bare m-HfO2(-111) surface, surface Hf atom (bonded to 6 O, and to F of the adsorbate; 1.4 Å below the adsorbate-free surface's top heavy atom; one of 2 alike) beside reacted WF6 (split into F5W (on Hf and O) and F (on Hf)), 0.76 nm⁻² coverage | r²SCAN ΔSCF on r²SCAN+rVV10 geometries (remark: its lab check passed, but had no case like this; other products may be lower; less sure for a transition metal in a compound) | binding energy offset of the hafnium 4f7/2 photoemission peak from the substrate's own peak 0.14 eV | Hf 4f7/2 initial-state shift vs. the substrate line 0.03 eV | Hf 4f7/2 final-state shift vs. the substrate line 0.11 eV